{"formula": "Au", "sg": "Fm3̄m, cubic", "case": "B bound to a monovacancy, B in 5-fold Au coordination", "xc": "DFT (r2SCAN)", "remark": "not checked against measurements", "ZPE-uncorrected E_bind(B_i–vacancy) with attraction taken as positive [eV]": 0.17, "interstitial B–vacancy binding energy including zero-point energy (positive = attractive) [eV]": 0.17}